Simulation summary

We ran a fit to the RPA's screening (on r2SCAN's bands) on ThCdAsN (space group #129) and found that its inverse range of the screening is 1.32 Å⁻¹.
We ran a fit to the RPA's screening (on r2SCAN's bands) on TlICl (space group P21/c) and found that its inverse range of the screening is 1.13 Å⁻¹.
We ran a fit to the RPA's screening (on r2SCAN's bands) on CsBeI3 (space group Immm) and found that its inverse range of the screening is 1.16 Å⁻¹.
When Rb2CaBiI (space group P4/nmm) is calculated with a fit to the RPA's screening (on r2SCAN's bands), the inverse range of the screening is 1.05 Å⁻¹.
When kyawthuite (BiSbO4) (space group C2/c) is calculated with a fit to the RPA's screening (on r2SCAN's bands), the inverse range of the screening is 1.38 Å⁻¹.
We ran a fit to the RPA's screening (on r2SCAN's bands) on the cesium silver aluminum phosphide Cs2AgAlP2 (space group #72) and found that its inverse range of the screening is 1.21 Å⁻¹.
We ran a fit to the RPA's screening (on r2SCAN's bands) on Rb3BaSbTe (space group #187) and found that its inverse range of the screening is 1.11 Å⁻¹.
When Ca2SBr2 (space group #166) is calculated with a fit to the RPA's screening (on r2SCAN's bands), the inverse range of the screening is 1.24 Å⁻¹.
When NaI3Br3 (space group #1) is calculated with a fit to the RPA's screening (on r2SCAN's bands), the inverse range of the screening is 1.12 Å⁻¹.
We ran a fit to the RPA's screening (on r2SCAN's bands) on Cu2ZrCl6 (space group P-3) and found that its inverse range of the screening is 1.27 Å⁻¹.
When CaMgGe (space group P4/nmm) is calculated with a fit to the RPA's screening (on r2SCAN's bands), the inverse range of the screening is 1.16 Å⁻¹.
When the rubidium lithium actinium fluoride RbLi2AcF6 (space group #123) is calculated with a fit to the RPA's screening (on r2SCAN's bands), the inverse range of the screening is 1.49 Å⁻¹.